CsSrTlCl6 [P312]
functional: mTASK
electron band mass: 3.31 m0

SrAg2Ge2 [I4/mmm], lattice fixed to that of SrNi2Ge2
functional: DFT (PBEsol)
out-of-plane (c-axis) ρλ product: 11.98 10⁻¹⁶ Ω m²

Be2Cd3STe4 [Imm2]
functional: MACE-MPA-0+D3(BJ) (machine-learned potential)
volume: 26.9 A^3/atom

N2H8AtCl [F-43m], at 6 gigapascals
functional: r2SCAN+D3(BJ)
static relative permittivity: 6.3

TiNi4Pt [F-43m]
functional: DFT (PBEsol)
isotropic Poisson ratio (VRH): 0.293
longitudinal sound velocity vl (polycrystalline): 5.873 km s⁻¹
isotropic aggregate VS: 3.179 km s⁻¹
Debye characteristic temperature from elastic data: 464.1 K

HfSnSe2Te2 [P-3m1], -3.6% [0001] uniaxial strain, lateral dimensions fixed
functional: OFR2
computed Eg: 0.00 eV

MgBe2Zn2Te5 [R3m]
functional: DFT (PBEsol)
remark: without LO-TO splitting
highest Γ-point phonon frequency: 482 cm-1

SrNiGe3 [Fmm2]
functional: DFT-LDA
density of states within about 0.4 eV of the Fermi energy: 0.341 states/eV per atom

Ag2B2TeS2Se [C2], +2.4% biaxial strain parallel to (001)
functional: DFT (r2SCAN)
frequency of the lowest Γ-point optical mode (negative values denote imaginary frequencies): 32.13 cm-1
average high-frequency dielectric constant: 8.299
n∞ (orientational average): 2.881

rock-salt InP [Fm-3m]
functional: DFT (PBEsol)
lattice parameter a: 5.456 angstrom
mass density: 5.962 g/cc
mean nearest-neighbour distance: 2.728 angstrom
measured: InP (zincblende, F-43m): density = 4.78 g/cm³

SrCa3O4 [P-43m]
functional: DFT (PBEsol)
average high-frequency dielectric constant: 3.379
n∞ (orientational average): 1.838
birefringence n∥ − n⊥ relative to the optic axis: 0.000

Rh7Ga [Fm-3m], [001] axis strained uniaxially by +1.6%
functional: DFT (r2SCAN)
mass density: 11.90 g/cc
mean nearest-neighbour distance: 2.673 angstrom
shortest center-to-vertex distance in the Rh coordination polyhedron: 2.673 angstrom
largest Rh–ligand distance in the first coordination shell: 2.701 angstrom
average transverse strain: -0.518 %

Ba2CuZnGe2 [P-6m2]
functional: rSCAN
density of states within about 0.2 eV of the Fermi energy: 0.475 states/eV per atom

Hg3SeTe2 [I-4m2], [100] axis strained uniaxially by -1.5%
functional: PET-OMAD-S (machine-learned potential)
remark: without LO-TO splitting
highest Γ-point phonon frequency: 149 cm-1

rock-salt SbAl [Fm-3m]
functional: DFT-LDA
density of states within about 0.4 eV of the Fermi energy: 0.507 states/eV per atom

K3BO3 [P63/m]
functional: r2SCAN+D3(BJ)-ATM
computed Eg: 1.84 eV